Q: What does optB86b-vdW give for a sheet of HfTiS2Se2 (+0.8% biaxial strain in its plane)?
A: The ionization potential (IP) is 5.8 eV.

Task: estimate the DFT (PBE) result for a two-dimensional crystal of WReS₂Se₂ (remark: doubtful).
Answer: ionization potential (IP) 4.1 eV

Task: estimate the DFT (PBEsol) result for a sheet of TiS2 (on the lattice of HfS2).
Answer: ionization potential (IP) 6.3 eV

Task: estimate the DFT (LDA) result for a two-dimensional crystal of GeSb₂Se₂Te₂ (biaxially strained in plane by +1.2%) (remark: doubtful).
Answer: ionization potential (IP) 6.0 eV

Task: estimate the PBE+D3(BJ) result for a two-dimensional crystal of In₂PBr (biaxially strained in plane by -1.2%) (remark: doubtful: the k-points may have missed a band edge, or a crossing of bands).
Answer: ionization potential (IP) 5.5 eV

Task: estimate the PBE+SOC result for a sheet of SnGe3Se4 (-0.8% biaxial strain in its plane) (remark: doubtful).
Answer: ionization potential (IP) 4.3 eV

Q: What does DFT (LDA) give for a sheet of Bi3SbSeSTe4 (remark: doubtful)?
A: The ionization potential (IP) is 5.5 eV.

Task: estimate the DFT (LDA) result for a two-dimensional crystal of KI.
Answer: ionization potential (IP) 6.0 eV

Task: estimate the DFT (PBEsol) result for a two-dimensional crystal of ordered W₀.₅Mo₀.₅Se₀.₅STe₀.₅ (remark: doubtful).
Answer: ionization potential (IP) 6.0 eV

Task: estimate the HSEsol result for a sheet of SiS2.
Answer: ionization potential (IP) 6.2 eV

Task: estimate the DFT (PBE) result for a two-dimensional crystal of MgZnAsCl (biaxially strained in plane by +1%) (remark: doubtful).
Answer: ionization potential (IP) 4.8 eV

Q: What does DFT (r2SCAN) give for a two-dimensional crystal of PbS?
A: The ionization potential (IP) is 4.6 eV.